Simulation summary

transition-state theory on r2SCAN+rVV10 (no better than guessing on published processes) run on Mo(110) (clean) vs. a-HfO2 (6.7 OH nm⁻²), initial uptake of Mo(CO)6 with no inhibitor, precursor gas at 10 Pa (remark: this method missed its lab check on sticking probabilities; first steps on ideal surfaces, not a film's selectivity; one patch of a glass that a learned potential made; this approach missed its lab check on selectivity; uptake on Mo(110) may be too high) finished: log10 of the uptake rate on Mo(110) over that on HfO2 (150 °C) = 9.0, log10 of the uptake rate on Mo(110) over that on HfO2 (250 °C) = 8.1, log10 of the uptake rate on Mo(110) over that on HfO2 (350 °C) = 7.4